Task: estimate the DFT-r2SCAN result for thiospinel Rh2NiS4 (110) (Rh0.25S0.5 (out of RhS2) termination above NiRhS2).
Answer: work function 5.37 eV

Task: estimate the DFT-r2SCAN result for calcium ferrite-type In2SrO4 (001) (O termination above O and Sr).
Answer: E_SS − E_V (filled surface states) 0.49 eV and direction-averaged surface stress (tensile positive) 0.5 N/m

Task: estimate the DFT-r2SCAN result for the (100) surface of CaMnSn (P4/nmm) (ending in half a plane of CaMnSn over CaMnSn).
Answer: direction-averaged surface stress (tensile positive) 0.0 N/m

Q: What does DFT-r2SCAN give for Rb3ErP2O8 (01-11) (P-3m1, no. 164) (a half layer of Rb termination above O, from the bulk band edges) (remark: 4f levels left out)?
A: The ionization potential (IP) is 5.16 eV.

Q: What does DFT-HSE06 give for Ti3La4O12 (10-11) (R-3, no. 148) (O termination above Ti, from the bulk band edges)?
A: The ionization potential (IP) is 7.24 eV.

Task: estimate the DFT-HSE06 result for a vacant Si site in K2NiF4-type Ca2SiO4.
Answer: acceptor ionization energy (0/-) 1.41 eV, (0/-) CTL below the CBM 4.72 eV, (3-/4-) CTL above the VBM 2.04 eV and (3-/4-) CTL below the CBM 4.09 eV

Task: estimate the DFT-r2SCAN result for barytocalcite BaCaC2O6 (100) (3 O termination above Ca).
Answer: E_SS − E_V (filled surface states) 0.24 eV, energy of the lowest unoccupied surface state below the CBM 0.21 eV and direction-averaged surface stress (tensile positive) 0.5 N/m

Task: estimate the DFT-r2SCAN result for Tl5Ce3 (110) (Cmcm, no. 63) (a half layer of Tl termination above Ce).
Answer: m_loc of the uppermost Ce sites 1.21 Bohr magnetons

Q: What does DFT-r2SCAN give for a C substitutional on N neighboring H at an interstitial site in wurtzite AlN (remark: C_N–H_i(+4) may not be converged)?
A: The metastable (4+/3+) CTL above the VBM is -0.23 eV.

Q: What does r²SCAN with HSE06 band edges give for the O self-interstitial in Mo3BaO10 (P2_1/c, no. 14) (in the growth regime where the defect forms most readily)?
A: The defect formation energy at the valence band maximum (q = +4) is -2.13 eV, the defect formation energy at the valence band maximum (q = +3) is -1.91 eV, the defect formation energy at the valence band maximum (q = +1) is 0.68 eV, the defect formation energy at the valence band maximum (q = 0) is 2.28 eV, the defect formation energy at the valence band maximum (q = -1) is 5.74 eV and the defect formation energy at the valence band maximum (q = -2) is 8.01 eV.

Q: What does r²SCAN with HSE06 band edges give for an Al substitutional on Sn in rutile SnO2 (P4_2/mnm, no. 136) (remark: further charges may be stable)?
A: The unpaired-spin count for q = +1 is 0.00, the unpaired-spin count for q = 0 is 1 and the unpaired-spin count for q = -1 is 0.00.

Q: What does DFT-HSE06 give for a Mg substitutional on Si neighboring a S substitutional on O in α-quartz SiO2 (remark: the host may rearrange around Mg_Si(0))?
A: The binding energy E_b (neutral defects, > 0 is attractive) is 4.00 eV.

Task: estimate the r²SCAN with HSE06 band edges result for a vacant Ca site in WCa3O6 (R-3, no. 148).
Answer: ZPL position for electron capture by a center of charge -1 2.94 eV, lattice reorganization energy λ (e⁻ capture, initial q = -1) 1.45 eV, mean phonon energy ħω for electron capture at q = -1 55 meV, lower limit of the Huang-Rhys parameter for electron capture at q = -1 26.5, classical electron capture barrier for charge state -1 0.38 eV and PL peak position for radiative electron capture by the -1 charge state 1.49 eV

Q: What does DFT-r2SCAN give for a neutral Si vacancy in ErCo2Si2 (I4/mmm) (Si-rich)?
A: The formation energy E_f is 3.90 eV.

Q: What does DFT-r2SCAN give for the (0001) surface of D019 Fe3Ga (P63/mmc) (ending in Fe3Ga over Fe3Ga)?
A: The work function is 4.80 eV.

Task: estimate the DFT-r2SCAN result for paired Ga-on-Pd and Pd-on-Ga antisites in GaPd2Y (Pnma, no. 62) (charge: 0).
Answer: formation energy of a close antisite pair 1.06 eV